Crystal & Symmetry & Functional & Computed electronic band gap [eV] \\
\hline
NiRu2Rh2 & C2/c & DFT-r2SCAN & 0.0 \\
TlCu7S4 & P4/n & DFT-r2SCAN & 0.8 \\